Formula & Case & Method & Remark & Lower limit of log10 of the uptake rate on Mo(110) over that on SiO2 (150 °C) & Lower limit of log10 of the uptake rate on Mo(110) over that on SiO2 (250 °C) & Upper limit of log10 of the uptake rate on Mo(110) over that on SiO2 (150 °C) & Upper limit of log10 of the uptake rate on Mo(110) over that on SiO2 (250 °C) \\
\hline
clean molybdenum (110) versus OH-terminated amorphous SiO$_2$ (4.1 OH/nm²) & initial uptake of tricarbonyl(cycloheptatriene)molybdenum after the inhibitor (dimethylamino)trimethylsilane (100 Pa; a layer with a one-molecule gap in each cell wherever it stays), gas-phase precursor at a pressure of 10 Pa & transition-state theory on optB88-vdW//r2SCAN+rVV10 (no better than guessing on published processes) & r2SCAN+rVV10 missed its lab check on sticking probabilities; first steps on ideal surfaces, not a film's selectivity; one patch of a glass that a learned potential made; the limits are for a further step that takes 1 s or no time; the slab has a lower form; this approach missed its lab check on selectivity; uptake on Mo(110) may be too high; uptake on SiO2 is rough & 10.8 & 9.8 & 14.4 & 15.1 \\